MgYAg6 (space group C2/m)
functional: r²SCAN+SOC
mean density of states in a window of roughly ±0.4 eV centred on EF: 0.365 states/eV per atom

(110) Ba2SrMg surface (space group P4mm), t_film = 9.0 Å
functional: MACE-MPA-0 (machine-learned potential)
surface energy γ: 0.31 J m-2